Simulation summary

- Dy2MgTiO6 (P21/c): HSE06 E_f -3.43 eV atom⁻¹
- CaTaO2N (Pmc21): r²SCAN crystallographic density Dx 7.23 g/cc, signed distance to the hull of all other phases (positive above) 1 meV atom⁻¹, cohesive energy 6.77 eV atom⁻¹
- La4Ce7O20 (P-1), (1-20) surface: r²SCAN ionization energy 5.98 eV
- Ag2FeGeSe4 (Pmn2_1): HSE06 calculated band gap 1.31 eV
- Ca2ZnSe2S (Cmc2_1), temperature: 300: GGA-PBEsol lattice thermal conductivity κl parallel to c at T = 300 K from Boltzmann transport calculations with the PBEsol functional 2.63 W/mK
- TiVB3 (Cmcm): r²SCAN V/N 8.7 Å³ per atom
- AgZn2InTe4 (I-4), temperature: 300: r²SCAN lattice contribution to the c-axis thermal conductivity at 300 K from Boltzmann transport theory at the r2SCAN level 3.73 W/mK
- Zn4O3S (I-42m): PBEsol, with the gap widened to HSE06's optical dielectric constant ε∞ with the gap opened to match HSE06 4.6, ε_static (Eg widened to the HSE06 value) 9.9
- V3H4 (Fd-3m): r²SCAN E_f -0.19 eV atom⁻¹
- BaInO3 (Pm-3m): r²SCAN bulk modulus K 118 GPa
- Sb3AsTe6 (Cm): r2SCAN+D4 with independent particles and HSE06's gap, where absorption reaches 1 per μm photon energy at which the absorption coefficient reaches 1 μm⁻¹ 0.62 eV
- Y3Cu5 (010) (Cmcm): r²SCAN electron work function 2.93 eV
- K14In4O13 (P2_1/c): r2SCAN+rVV10 crystallographic density Dx 3.22 g/cc, signed distance to the hull of all other phases (positive above) 20 meV atom⁻¹, cohesive energy 3.52 eV atom⁻¹
- LiSn4Te7 (P-3m1): r2SCAN+rVV10 intermediate principal plasma energy normalized to the largest 1, flat-surface solar absorptance 56 %, daylight transmittance at a film thickness of 10 nm 38 %, plasmonic quality factor −ε1/ε2 at 633 nm 0.00, optical reflectance for 633 nm light 37 %, difference in reflectivity between polarization directions at a wavelength of 633 nm 2 points
- CsCl-type ScZn, substrate: sapphire(0001): r²SCAN in-plane strain ε at the optimal simple epitaxial match with sapphire(0001) 1.0 %, misfit strain for the best symmetry-preserving match to sapphire(0001) 1.0 %, lattice-mismatch strain for the best simple, symmetry-conserving fit to an α-Al2O3(0001) substrate 1 %, minimum lattice-matching area on a sapphire(0001) substrate at 2% tolerance 20 Å²
- Be2Si2As3P (C2): r²SCAN calculated band gap 1.26 eV